DFT results

* Al1 C4 N1 Si4 in R3m, temperature: 300, grain: 20: r²SCAN+rVV10 lattice thermal conductivity along c at 300 K by the Boltzmann equation in r2SCAN 204.17 W/(m K)